First-principles data

* Ir4MgZnTi2 (space group I4/mmm): MS1 formation energy -0.70 eV/atom
* monoclinic MnPtSi2 (manganese platinum silicide) (space group P2_1, no. 4): MACE-MPA-0 (machine-learned potential) formation energy -0.48 eV/atom
* tetragonal LiNa2VSe4 (lithium sodium vanadium selenide) (space group I-42m, no. 121): GGA-PBEsol formation energy -0.81 eV/atom
* rhombohedral MgHg2ZnTe4 (magnesium mercury zinc telluride) (space group R3m, no. 160), R3m order with 10% unlike pairs: r²SCAN formation energy -0.48 eV/atom
* orthorhombic Bi1 Br2 Pb4 Sb1 (space group Imma, no. 74): SevenNet-l3i5 (machine-learned potential) formation energy -0.32 eV/atom
* BaTeP2O8 (space group C2/m): HSE formation energy -2.26 eV/atom
* rhombohedral CdHg2Zn2Se5 (cadmium mercury zinc selenide) (space group R3m, no. 160): HSE formation energy -0.60 eV/atom
* orthorhombic H1 Rh1 S2 (space group Pmn2_1, no. 31): r²SCAN+D3(BJ) formation energy -0.48 eV/atom
* cubic Pd6Mg2B (palladium magnesium boride) (space group Fm-3m, no. 225): MACE-MPA-0 (machine-learned potential) formation energy -0.60 eV/atom
* trigonal Cd3 Se5 Te1 Zn3 (space group P3m1, no. 156): GGA-PBEsol formation energy -0.54 eV/atom
* NiAgCu2Al6 (space group P3m1): HSE formation energy -0.25 eV/atom
* monoclinic intermetallic MgIn (space group C2/m, no. 12): DFT-LDA (remark: doubtful: it includes the strain energy of another functional's geometry) formation energy -0.11 eV/atom
* tetragonal Ag1 B1 Ga1 K1 O4 (space group I-4, no. 82): r²SCAN formation energy -1.79 eV/atom
* monoclinic BaO4 (barium oxide) (space group C2/c, no. 15): r²SCAN formation energy -1.15 eV/atom
* monoclinic FrHgCu2S2 (francium mercury copper sulfide) (space group C2/m, no. 12): BEEF-vdW formation energy -0.42 eV/atom
* orthorhombic Re1 S4 Se4 W3 (space group Imm2, no. 44): HSE06+D3(BJ) formation energy -0.70 eV/atom
* Ag2AuSn (space group P4/mmm): GGA-PBEsol formation energy -0.06 eV/atom
* La2TiN2S2 (space group I4/mmm): r²SCAN formation energy -2.18 eV/atom
* tetragonal intermetallic MnCoPd2Fe8 (space group I4mm, no. 107): MACE-MPA-0 (machine-learned potential) formation energy 0.03 eV/atom
* trigonal InTlF6 (indium thallium fluoride) (space group P3, no. 143): DFT-LDA (remark: doubtful: it includes the strain energy of another functional's geometry) formation energy -2.32 eV/atom
* orthorhombic intermetallic RhNiPt2Al4 (space group Imm2, no. 44): r²SCAN formation energy -0.94 eV/atom
* orthorhombic ScIn2YN4 (scandium indium yttrium nitride) (space group Pmm2, no. 25): MS2 (remark: doubtful: it includes the strain energy of another functional's geometry) formation energy -0.76 eV/atom
* La2Fe2SiGe3 (space group P-1): PET-OMat-S (machine-learned potential) formation energy -0.55 eV/atom
* tetragonal intermetallic Zr2NiAu3 (space group P4mm, no. 99): mBEEF (remark: doubtful: it includes the strain energy of another functional's geometry) formation energy -0.68 eV/atom
* Ga7NP6 (space group R3m): GGA-PBEsol formation energy -0.32 eV/atom
* orthorhombic Ag2 Ge1 O3 (space group Imm2, no. 44): HSE (remark: doubtful: it relaxed to a cell whose proportions differ from the given one's by over 8%) formation energy -0.80 eV/atom
* tetragonal Fe6Ga2N (iron gallium nitride) (space group P4/mmm, no. 123): r²SCAN (remark: doubtful) formation energy -0.10 eV/atom
* orthorhombic Au2 Ba1 Se4 Si1 (space group I222, no. 23): MACE-MPA-0 (machine-learned potential) formation energy -0.74 eV/atom
* trigonal Fe5Ge (iron germanide) (space group P-3m1, no. 164): GGA-PBEsol formation energy -0.11 eV/atom
* triclinic C5H8BrIN2OTe (space group P-1, no. 2): PBEsol+D3(BJ) (remark: doubtful: it includes the strain energy of another functional's geometry) formation energy -0.30 eV/atom
* triclinic Li4H16As3PC4O12 (space group P1, no. 1): MACE-MPA-0+D3(BJ) (machine-learned potential) formation energy -1.16 eV/atom
* MnPd2Li (space group Fm-3m): MACE-MPA-0 (machine-learned potential) formation energy -0.38 eV/atom